| Formula | Space group | System | Functional | Remark | Result |
|---|---|---|---|---|---|
| Bi3 Sb1 Sc2 Te9 | No. 1 | neutral Te-on-Sc antisite defect (site 2 of 2), 30-atom cell, chemical potentials of the pure elements | DFT-LDA | doubtful: it includes the strain energy of another functional's geometry | formation energy 3.64 eV |
| Ni1 S4 Zr2 | No. 8 | neutral Ni-on-S antisite defect (site 2 of 4), 35-atom cell, chemical potentials of the pure elements | r2SCAN meta-GGA | - | formation energy 4.15 eV |
| Pd2 Ti1 V5 | No. 115 | - | r2SCAN meta-GGA | - | cell length a 4.812 angstrom; c 4.837 angstrom |
| (110) Pb3 Se4 Sn1 surface | No. 123 | 9.1-Å-thick slab | HISS | - | VBM depth below vacuum 4.57 eV |
| Ag2 Mg13 | No. 2 | - | OFR2 | - | D(E) averaged from about 0.4 eV below to about 0.4 eV above E<sub>F</sub> 0.356 states/eV per atom |
| Br3 In1 Sn1 | No. 161 | - | DFT (PBEsol) | - | cell length a 7.963 angstrom; c 19.71 angstrom; density 4.355 g/cm³; avg. NN distance r<sub>NN</sub> 2.938 angstrom; min. internuclear distance 2.864 angstrom |
| Ag1 Cu2 | - | (11-20) surface slab, slab thickness ca. 8 Å, Miller indices {211} in the underlying cubic lattice, Rh substitution at the outermost Ag positions | HSE06 hybrid DFT | - | calculated band gap 0.00 eV |
| Ag1 In5 Ni2 Pd2 | No. 156 | - | DFT (PBEsol) | - | volume 18.2 Å^3/atom |
| Ge2 Np1 Pd2 | No. 139 | - | HISS | - | calculated band gap 0.00 eV |
| P4N6O | Pnnm | As substituting for P (next to 4 N), 1 in 16 | DFT (PBEsol) | - | ΔE<sub>sub</sub> 3.13 eV |
| Mn1 O4 Se1 | No. 62 | N-on-O substitution (2-fold site), 3.12% N doping | HSE06 hybrid DFT | not the ground state | cell length a 9.156 angstrom; unit-cell edge length b 7.108 angstrom; c 5.044 angstrom; average distance from the impurity site to its closest neighbour 1.674 angstrom; relative change in mean atomic volume -0.644 % |
| O6 Pt1 Sr3 Zn1 | No. 167 | - | r2SCAN+rVV10 | - | calculated maximum bandgap in the neighbourhood of the Fermi energy 3.105 eV; calculated electronic gap between occupied and empty levels 3.105 eV |